Simulation summary

compound  symmetry  case  theory  remark  result
LaYBC2  I4mm  -  HSE06  doubtful: it includes the strain energy of another functional's geometry  E_form -0.41 eV per atom
IrCuAl2  Fm-3m  Cu_Al⁰ center, cell size N_atoms = 32  r²SCAN  -  mean outward displacement of first-shell atoms from the defect site -0.001 Å; largest host-atom relaxation distance 0.033 Å
LaPt4CuAlGa  P2/m  -  r²SCAN  -  E_form -0.88 eV per atom
PtCo2Ir2Al5  Cm  -  GGA-PBEsol  -  calculated band gap E_g 0.00 eV
Mn2Te3  P6_3/mcm  (10-11)-oriented surface, film 6.1 angstroms in thickness  r²SCAN  -  average DOS within approximately ±0.2 eV of the Fermi level 0.474 states/eV per atom; spin polarization ratio near the Fermi energy 10.77 %; highest spin magnetic moment among all atomic sites 3.835 Bohr magnetons
La6Ag6BiSb5  P-62m  pair in the close arrangement  GGA-PBEsol  -  pair interaction energy E_int (negative values indicate attraction) -0.019 eV
Pt3Ni2Au  P4/mmm  (110)-oriented surface, film 5.8 angstroms in thickness  r²SCAN  -  net magnetic moment μ 0.55 Bohr magnetons per atom
Sc3Pt4In  R-3m  -  PET-OMat-S (machine-learned potential)  -  elastic stiffness constant C44 27.19 GPa; Voigt-Reuss-Hill Poisson ratio ν_VRH 0.379; polycrystalline longitudinal elastic wave velocity v_l 3.872 km s⁻¹; polycrystalline transverse sound velocity 1.710 km s⁻¹; elastic Debye temperature θ_D 219.1 K
Sc3Co2Pd  P4/mmm  (110)-oriented surface, film 6.7 angstroms in thickness  r²SCAN  -  spin polarization ratio near the Fermi energy -5.47 %; highest spin magnetic moment among all atomic sites 1.455 Bohr magnetons
Pt3Cu4Al  R3m  (11-20) surface, 5.4 Å film  EAM (force field)  -  specific surface energy 1.91 J/m2
Al5As3Sb2  Imm2  -  r²SCAN  -  calculated band gap E_g 1.06 eV
KGaSb4  Pnma  Zn_Ga center, 1-in-8 replacement  r²SCAN  -  energy of substitution 0.73 eV
potassium orthostannate  P-1  Na_K center (site 4 of 4), 1-in-16 replacement  HSE06  -  energy of substitution 0.15 eV
2H-CdI2  P-3m1  sheet, 1 layer  r²SCAN+rVV10  -  mean nearest-neighbor separation 3.002 Å; out-of-plane distance between the outermost atoms 3.456 Å; lattice parameter along the a axis 4.251 Å
La3CrAl3Ge2  P-62m  (10-10)-oriented surface, film 6.2 angstroms in thickness  r²SCAN+rVV10  -  net magnetic moment μ 0.47 Bohr magnetons per atom
BaLa8Ir4  C2/m  -  TM  -  average DOS within approximately ±0.4 eV of the Fermi level 0.931 states/eV per atom
Cu2HgSnSeS3  Cm  -  MACE-MPA-0 (machine-learned potential)  -  average volume per atom 22.8 Å^3/atom
zinc perrhenate  P-3m1  2D slab, 1 ML  HSE03  -  EA 4.53 eV
Ru2Co  P-3m1  Fe_Ru center, 1-in-18 replacement  GGA-PBEsol  -  energy of substitution -0.08 eV
TiCrCl6  -  sheet  LDA  -  net magnetic moment μ 0.50 Bohr magnetons per atom
Cr3Si  Pm-3n  Ge substituting for Cr, 1 in 24  MACE-MPA-0 (machine-learned potential)  -  energy of substitution 1.60 eV
MgYHgTl  F-43m  -  GGA-PBEsol  -  Hill shear modulus 21.52 GPa; VRH Young's modulus 57.88 GPa; elastic stiffness constant C11 85.09 GPa; elastic stiffness constant C12 50.81 GPa; elastic stiffness constant C44 25.05 GPa; Voigt-Reuss-Hill Poisson ratio ν_VRH 0.345
Pd6NiCu  C2/m  -  HSE06  -  average DOS within approximately ±0.4 eV of the Fermi level 0.502 states/eV per atom; spin polarization ratio near the Fermi energy -49.76 %; highest spin magnetic moment among all atomic sites 1.577 Bohr magnetons
La5Si3O  Fmmm  Sb substituting for Si (9-fold site), 1 in 12  r²SCAN+SOC  -  average DOS within approximately ±0.4 eV of the Fermi level 0.775 states/eV per atom